Simulation summary

Within r²SCAN, an ordered alloy with Cd on 1 of 8 Al sites in AlN (P63mc) (wurtzite structure, neutral Al7CdN8 cell of symmetry P3m1) is found to have a mean lattice parameter ⟨a⟩ (host-cell basis) of 3.157 Å, a mean c lattice constant per host cell of 5.102 Å, a Cd site moment, m(Cd) of 0.09 Bohr magnetons and a (V_alloy − V_host) per Cd atom of 10.0 Å3. Within RPBE, fcc-Cu(111)/B/fcc-Cu(111) with an interfacial B areal density of 7.5 nm⁻² (listed from the bottom up, close-packed rows parallel, the two leads aligned) (remark: the same calculation in r2SCAN missed its lab check; an idealized interface; the parted faces rebuild) is found to have a work of separation along the weakest cleavage plane of 1.92 J/m2. gas-phase dissociative electron capture by [GeCl2(thf)] producing [GeCl2]⁻ and neutral tetrahydrofuran (thf: tetrahydrofuran) was studied in r²SCAN-D4//ωB97X-D3(BJ) (remark: not checked against measurements), where its Eth (thermochemical, 0 K) equals -0.71 eV. Within r²SCAN+rVV10//rev-vdW-DF2, SiHCH3 on Si-terminated Mo3Si(110) (remark: the same calculation in rev-vdW-DF2 missed its lab check; some starts fell apart, so it may be short-lived) is found to have a reaction energy to form it from the gases CH4, SiH4 and H2 of -0.90 eV. CNH2(ads) → CNH(ads) + H(ads) on the Ru(0001) surface was studied in optB88-vdW//rev-vdW-DF2 (remark: not checked against measurements), where its ΔE_rxn (species adsorbed separately) equals 0.20 eV. Within transition-state theory on PBEsol with r²SCAN+rVV10's prefactor, a single Ru adatom on Mo(110) with Sn in a quarter of its top layer (remark: not checked against measurements; the added element's arrangement is assumed) is found to have a Γ_hop per path in the easiest direction at 25 °C of 2.4e-10 s⁻¹, a Γ_hop per path in the easiest direction at 100 °C of 5.4e-06 s⁻¹, a Γ_hop per path in the easiest direction at 250 °C of 0.50 s⁻¹ and a Γ_hop per path in the easiest direction at 400 °C of 280 s⁻¹. The In vacancy in c-In2O3 (S6-symmetric In site, charge -3, no free-carrier scattering) was studied in HSE06 (partly with r²SCAN force constants) + T-matrix and Boltzmann transport (remark: the same calculation in r2SCAN missed its lab check on dopants that give free carriers; the defect's scattering is probably a little low; a lower structure may have been missed; this charge state may not be the stable one), where its defect concentration for a 10% reduction in lattice thermal conductivity at room temperature equals 2.2e+19 cm⁻³ and its defect concentration for a 50% reduction in lattice thermal conductivity at room temperature equals 3.5e+20 cm⁻³. An interstitial potassium atom at an extrinsic-type stacking fault lying in the (111) plane of cubic Ge (#227) (charge +1, relative to its lowest site in the bulk) was studied in r²SCAN (VASP) (remark: not checked against measurements), where its segregation energy at a site with 10 germanium neighbours, 0.4 Å from the fault centre equals -0.025 eV, its segregation energy at a site with 6 germanium neighbours, 3.3 Å from the fault centre equals -1.287 eV and its segregation energy at a site with 10 germanium neighbours, 6.2 Å from the fault centre equals -0.024 eV. Within rev-vdW-DF2, solid Ir(C15H27Si)(C6H10) (C15H27Si has SMILES Cc1c(C)c([Si](C)(C)C(C)(C)C)[c-](C)c1C, C6H10 has SMILES C=C(C)C(=C)C) (molecular crystal, space group P-1, 2 formula units per primitive cell, hypothetical packing copied from the Rh analogue) (remark: this method missed its lab check on differences between like compounds; this functional's sublimation energies depend on the pseudopotentials) is found to have a static-lattice sublimation energy of 126.8 kJ/mol, an approximate solid-to-gas enthalpy change at 298 K (static energy change − 2RT) of 121.8 kJ/mol, a negative of the intermolecular contribution to the lattice energy (−U_inter) of 129.9 kJ/mol and a molecular relaxation energy (gas-phase minimum minus isolated molecule at its crystal geometry) of -3.1 kJ/mol. Within r²SCAN+rVV10, m-HfO2 (P21/c) (clamped to the polar phase's (001) plane at -1% biaxial strain, in its own lowest orientation) is found to have a density ρ of 10.393 g/cm^3 and an effective polar vibrational mode frequency of 357 1/cm. The reaction GeCl4(g) → GeCl3* + Cl* (dissociative adsorption; GeCl3 goes to the Si atom and Cl to the Ge atom) at neighbouring atoms of two dimers in one row (bare Si and bare Ge) on Si(001)-(2×1):H surface, apart from the reacting sites (2.36 nm² cell) was studied in transition-state theory on HSE06-D3(BJ)//r²SCAN+rVV10 (remark: r2SCAN+rVV10 missed its lab check on barriers; a lower path may exist), where its log10 of the surface reaction rate constant in s⁻¹, starting from the adsorbed state, at 800 °C equals 11.4 and its log10 of the surface reaction rate constant in s⁻¹, starting from the adsorbed state, at 1000 °C equals 11.6. Within HSE06 ΔSCF on r²SCAN geometries, a bismuth–antimony defect pair (Bi_{Si}–Sb_{Si}) in diamond cubic Si (charge 0, atom: Bi with 3 Si at 2.64 to 2.65 Å and 1 Sb at 3.14 Å, part of the defect) (remark: such values missed their lab check, which had only other elements; one k-point can split like atoms by about 0.3 eV; the frozen core may make Bi's shifts too large) is found to have a Bi 4f core-level binding energy shift relative to substitutional Bi on the Si site in charge state +1 of -0.95 eV. Within optB86b-vdW on r²SCAN geometries, lithium impurity atoms dissolved in cubic HfN (#225) (rich limits set by the pure elements or spontaneous vacancies, ignoring other compounds) (remark: not checked against measurements) is found to have an activation energy for interstitial diffusion at equilibrium under Hf-rich conditions, referenced to the most stable site of 5.94 eV and an activation energy for interstitial diffusion at equilibrium under N-rich conditions, referenced to the most stable site of 7.60 eV. Within DD-PBE0, N_O in amorphous In-Zn oxide (In:Zn = 5:1) (at an O site originally bonded to In at 2.09 Å, In at 2.14 Å, In at 2.19 Å, Fermi level at the conduction band minimum, against ½N2 and ½O2) (remark: a learned potential made the glass; not checked against measurements, and a related check on crystals missed; one site in one model) is found to have an energy of formation for charge state +1 of 4.72 eV and an energy of formation for charge state -1 of 4.50 eV. Within r²SCAN+rVV10, HCl-adsorbed hydroxylated hexagonal La2O3(0001) (1.7 HCl nm⁻², rearranged OH termination) (1.20 nm² cell) (remark: a rebuilt layer, which a real surface needn't reach; from a provisional projection) is found to have a mean ICOHP of the intact O–La back bonds before modification, for surface O bonded to 1 H of the added atoms of -2.99 eV and a final-state average ICOHP of the unbroken back bonds to La of surface O atoms having 1 added H neighbours of -2.34 eV. The reaction Ta(NtBu)(NMe2)3 → C10H26N4Ta* + H* (by C-H scission; Ta(NtBu)(NMe2)3 = (tert-butylimido)tris(dimethylamido)tantalum) on bare W(110) (1.13 nm² cell) was studied in optB88-vdW//r²SCAN+rVV10 (remark: r2SCAN+rVV10 missed its lab check on barriers), where its activation energy from the adsorbed state equals 0.74 eV and its ETS relative to the separated reactants equals -3.26 eV.